DFT results

Compound & Space group & System & Functional & Remark & CBM depth below vacuum [eV] & experiment \\
\hline
BaYbPBr(11$\bar{2}$0) slab & R3m & 4.4 Å thin film & GGA-PBE & 4f levels left out & 2.11 & - \\
Ge$_{5}$Si(010) slab & Imm2 & 18.1 Å thick hydrogen-passivated film & r²SCAN & - & 3.52 & - \\
SnPbSeTe(100) slab & P4/nmm & 8.8 Å thin film & HSE & - & 3.66 & - \\
Sn$_{3}$PbS$_{2}$Se$_{2}$ & - & ultrathin sheet & HSE & doubtful & 2.74 & - \\
Cd$_{2}$SeTe(100) slab & P4/nmm & 8.3 Å thin film & GGA-PBEsol & - & 3.88 & - \\
InAlPAs(11$\bar{2}$0) slab & R3m & 8.2 Å thin film & HSE & - & 3.71 & - \\
germanium(II) sulfide (GeS) & - & neutral point defect v$_{\mathrm{Ge}}$ in a sheet, 32-atom host supercell & GGA-PBEsol & - & 4.93 & - \\
MgZnO$_{2}$(110) slab & P4/mmm & 8.6 Å thin film & LDA & - & 3.49 & - \\
hexagonal lanthanum sesquioxide(0001) slab & - & 18.1 Å thin film & GGA-PBE & - & 1.59 & La2O3 (P-3m1): electron affinity = 1.9 eV \\
Ti$_{2}$N$_{2}$ClBr & Pmm2 & ultrathin sheet, thickness of 3 layers & RPBE & doubtful & 5.45 & - \\
Hg$_{2}$SeTe(11$\bar{2}$0) slab & P3m1 & 6.9 Å thin film & HSE & - & 4.23 & - \\
BiSbSeTe$_{2}$ & R3m & ultrathin sheet, thickness of 2 layers & r2SCAN+D3(BJ) & doubtful & 4.15 & - \\
In$_{2}$GaP$_{2}$As(010) slab & Imm2 & 12.3 Å thin film & HSE06@PBE & - & 3.82 & - \\
cubic cadmium(II) selenide(110) slab & F$\bar{4}$3m & 11.0 Å thin film & HSE06@PBE & - & 4.33 & CdSe (wurtzite, P63mc): electron affinity = 4.95 eV (300 K) \\
Sn$_{3}$GeS$_{4}$Se$_{4}$ & - & ultrathin sheet & GGA-PBE & doubtful & 5.37 & - \\
SnSiGe$_{2}$(11$\bar{2}$0) slab & R3m & 6.2 Å thick hydrogen-passivated film & GGA-PBE & - & 3.41 & - \\
cubic indium monophosphide(110) slab & F$\bar{4}$3m & 18.7 Å thin film & PBE0@PBE & - & 3.67 & electron affinity = 4.38 eV (single crystal, (110) face, photoelectric threshold minus gap) \\
Ga$_{2}$PAs(11$\bar{2}$0) slab & P3m1 & 7.8 Å thin film & LDA & - & 4.09 & - \\
NaCl-type thallium monoiodide(001) slab & - & 10.7 Å thin film & GGA-PBE & - & 2.94 & TlI (Cmcm): electron affinity = 3 eV \\
germanium(II) telluride (GeTe) & - & film with its surfaces parallel to the (10$\bar{1}$0) planes, thickness ≈ 7 Å, Se substituted for the outermost Te & r2SCAN+SOC & - & 4.47 & - \\
dibismuth tritelluride (Bi$_{2}$Te$_{3}$) & R$\bar{3}$m & ultrathin sheet, 1 monolayer & PBE0@PBE & - & 3.88 & Bi2Te3 (R-3m): electron affinity = 5.2 eV \\
NiWO4 & P2/c & (001) surface, 5.0 Å film & LAK & - & 5.45 & - \\
ditantalum pentoxide (Ta$_{2}$O$_{5}$) & Cmmm & (010) surface plane, 19.7 Å thin film & GGA-PBEsol & - & 4.78 & Ta2O5 (phase not stated): electron affinity = 3.3 eV \\
Sn$_{3}$ZnO$_{4}$ & Pmm2 & ultrathin sheet, thickness of 3 layers & PBE+D3(BJ) & doubtful & 2.86 & - \\
Ga$_{3}$P$_{2}$As(100) slab & I$\bar{4}$m2 & 5.8 Å thin film & GGA-PBE & - & 4.86 & - \\
iridarsenite (iridium diarsenide) & - & (010) surface plane, 6.1 Å thin film & GGA-PBE & - & 4.49 & - \\
Al$_{2}$CS(11$\bar{2}$0) slab & P3m1 & 3.5 Å thin film & GGA-PBE & - & 3.45 & - \\
hafnium(IV) carbide (HfC) & P6$_{3}$/mmc & (0001) surface plane, 7.0 Å thin film & GGA-PBEsol & - & 3.44 & - \\
alpha-MgCl2 & R-3m & sheet, 3 layers & HSE & - & 1.80 & - \\
hexagonal perovskite caesium magnesium chloride(11$\bar{2}$0) slab & - & 7.4 Å thin film & AM05 & - & 1.20 & - \\
SnGeO$_{4}$(100) slab & P$\bar{4}$2$_{1}$m & 9.2 Å thin film & RPBE & - & 6.07 & - \\
lead sulphite (PbSO$_{3}$) & P2$_{1}$/m & (010) surface plane, 10.8 Å thin film & LAK & - & 2.92 & - \\